DFT results

gaseous In(NEtMe)3⁺, doublet, cation of: tris(ethylmethylamido)indium / ωB97X-D3(BJ) / length of the shortest bond between central In and ligand N 1.973 Å / longest In–N distance from the central atom to a ligand 2.251 Å / N-In-N bond angle (min.) 97 degrees / widest N–In–N angle 159 degrees